Within ωB97M-V//r2SCAN+rVV10, bis(N,N'-diisopropylacetamidinato)cobalt adsorbed on amorphous SiO<sub>2</sub> film surface with an areal OH density of 4.1/nm² (surface cell area 1.45 nm²) (remark: not checked against measurements; one patch of a glass that a learned potential made; the slab has a lower form) is found to have a molecular adsorption energy, E(surface + molecule) − E(surface) − E(molecule) of -1.58 eV.
Within transition-state theory on rev-vdW-DF2//r2SCAN+rVV10, the reaction MoCl5 → MoCl4* + Cl* at a full inhibitor layer of acetic acid (bound by AcOH → C2H3O2* + ½ H2; 6.7 per nm²), less one molecule per cell, on bare (111) face of copper (1.48 nm² supercell, gas pressure 10 Pa) (remark: not checked against measurements; from a constrained structure, not a true saddle; the adsorbed precursor is ionized, so this holds only at about one per cell; the inhibitors move aside, over an unknown barrier; the top may be a constrained point on the way into the layer; with estimated vibrations) is found to have an Arrhenius activation energy at 400 °C, relative to the adsorbed state of 0.27 eV.
Within transition-state theory on optB88-vdW//r2SCAN+rVV10, the reaction O-H* + HfCl4 → O-HfCl3* + HCl at a full inhibitor layer of aniline (bound by aniline + NH2* → C6H6N* + NH3; 3.8 per nm²) on aminated m-HfO<sub>2</sub>(001) (3.8 μ-NH<sub>2</sub> and 3.8 μ-OH per nm²) (1.06 nm² supercell, gas pressure 10 Pa) (remark: not checked against measurements; from a constrained structure, not a true saddle; the slab has a lower form; the true top may be higher; with estimated vibrations) is found to have a log10(k/s⁻¹) from the adsorbed state at 250 °C of -7.5.
The reaction C2H2N3* + H2 → triazole + H* at a full inhibitor layer of 1,2,4-triazole (bound by triazole → C2H2N3* + ½ H2; 5.6 per nm²) on clean TiN(100) (surface cell area 1.78 nm²) was studied in optB88-vdW//r2SCAN+rVV10 (remark: r2SCAN+rVV10 missed its lab check on layers' densities and losses), where its energy of the adsorbed products relative to the separated reactants equals 0.80 eV, its net reaction energy with reactants and products at infinite separation equals 2.01 eV and its gaseous product desorption energy equals 1.21 eV.
Within transition-state theory on rev-vdW-DF2//r2SCAN+rVV10, ZrCl4 adsorbed on a full inhibitor layer of butanethiol (bound by BuSH → C4H9S* + ½ H2; 6.1 per nm²), less one molecule per cell, on bare (110) face of tungsten (1.48 nm² supercell, gas pressure 10 Pa) (remark: not checked against measurements; it binds more strongly between the inhibitors; rates may be too high at low temperature; the reference layer relaxed to a lower form; with estimated vibrations) is found to have a log10 of the equilibrium fractional coverage by the intact molecule at 250 °C, ignoring reactions of -9.5.
Within transition-state theory on optB88-vdW//r2SCAN+rVV10, the reaction Ru(tmm)(CO)3 → C7H5O3Ru* + H* (by C-H scission; Ru(tmm)(CO)3 = tricarbonyl(trimethylenemethane)ruthenium) at a full inhibitor layer of benzoic acid (bound by PhCOOH → C7H5O2* + ½ H2; 1.9 per nm²) on bare (0001) face of ruthenium (1.57 nm² supercell, gas pressure 10 Pa) (remark: not checked against measurements; the inhibitors move aside, over an unknown barrier; with estimated vibrations) is found to have a log10(k/s⁻¹) from the adsorbed state at 250 °C of -6.2.